Within r²SCAN, TiNbMoAl (P4mm) is found to have a volume of 16.4 Å³/atom.